Simulation summary

We ran r²SCAN+rVV10 on MoCl5 adsorbed on a full inhibitor layer of trichloro(propyl)silane (bound by Si(nPr)Cl3 + H* → SiC3H7Cl2* + HCl; 2.7 per nm²) on non-crystalline Al2O3 with 7.2 surface OH groups per square nanometer (1.11 nm² supercell) (remark: one patch of a glass that a learned potential made; the slab has a lower form) and found that its closest Cl···H contact, Cl of the molecule to H of the surface is 2.47 angstrom, its precursor Mo height relative to the top of the undisturbed layer (highest heavy atom) is -1.9 angstrom and its adsorbate net charge from Bader analysis is -0.01 e.

When bis(ethylcyclopentadienyl)ruthenium adsorbed on a full inhibitor layer of hexafluoroacetylacetone (enol) (bound by Hhfac + NH2* → C5HO2F6* + NH3; 1.7 per nm²), less one molecule per cell, on NH2/NH-terminated amorphous Si3N4 (4.3 NH2/nm², 4.3 NH/nm²) (10 Pa gas pressure, 1.16 nm² cell) is calculated with transition-state theory on HSE06-D3(BJ)//r²SCAN+rVV10 (remark: not checked against measurements; one patch of a glass that a learned potential made; the slab has a lower form; with estimated vibrations), the log10 of the fractional coverage of physisorbed or chemisorbed intact molecules in equilibrium with the gas at 250 °C, not counting reactions is -3.0.

When magnesium incorporated on the carbon sublattice (Mg(C)) in zinc-blende SiC (charge state +4, off-site Mg (interstitial–vacancy-like), free-carrier scattering neglected, defect concentration 1×10²⁰ cm⁻³) is calculated with PBEsol (partly with r²SCAN force constants) + T-matrix and Boltzmann transport (remark: the same calculation in r2SCAN missed its lab check on dopants that give free carriers; the defect's scattering is probably a little low; may not be converged in the phonon mesh; from a small supercell, whose images affect the defect strongly), the lattice thermal conductivity at 300 K with a boundary scattering length of 20 nm is 25.8 W/m-K, the lattice thermal conductivity at 300 K with a boundary scattering length of 100 nm is 49.9 W/m-K and the lattice thermal conductivity at 300 K with a boundary scattering length of 1000 nm is 75.9 W/m-K.

When P at the fcc Rh Σ7 (321)[-111] symmetric tilt GB (Γ = 1/0.81 atoms/nm²) is calculated with RPBE (remark: only its sign in r2SCAN was checked against measurements), the solute-induced change in the work of separation per solute atom in the Rice-Wang model, solute staying where cleavage leaves it (negative = embrittling) is -0.71 eV.